DFT results

DFT (r2SCAN) run on AsAuSb₂ (space group P4mm, No. 99) finished: magnetic moment per atom = 0.0 μ_B/atom
r2SCANh run on YRuO3 (space group Pnma) finished: magnetic moment per atom = 0.0 μ_B/atom
r2SCAN0 run on PdPtF6 (space group R-3) finished: magnetic moment per atom = 0.2 μ_B/atom; vs lab value: saturation moment per atom 0.212 μB (LiSbF6 type, 4.2 K, magnetization vs 1/H)
hybrid DFT (HSE06) run on Bi₂S₂Se (space group Pnma, No. 62) finished: magnetic moment per atom = 0.0 μ_B/atom
rev-vdW-DF2 run on MoS₅ (space group Cmcm, No. 63) finished: magnetic moment per atom = 0.0 μ_B/atom
r2SCAN+rVV10 run on Ba₂PtSn₆ (space group P3̄m1, No. 164) finished: magnetic moment per atom = 0.0 μ_B/atom
r2SCAN+rVV10 run on BaS₂ (barium disulfide) (space group I4/mcm, No. 140) finished: magnetic moment per atom = 0.0 μ_B/atom
DFT (r2SCAN) run on perovskite-type rubidium tantalate finished: magnetic moment per atom = 0.0 μ_B/atom
r2SCAN+rVV10 run on DySbTe2Se (space group R3m) (remark: 4f moments left out) finished: magnetic moment per atom = 0.0 μ_B/atom
hybrid DFT (HSE06) run on perovskite CaNbO₃ finished: magnetic moment per atom = 0.0 μ_B/atom
r2SCANh run on 2H-copper scandium oxide finished: magnetic moment per atom = 0.0 μ_B/atom
hybrid DFT (HSE06) run on Nb₈O₁₄Sr (space group Pbam, No. 55) finished: magnetic moment per atom = 0.0 μ_B/atom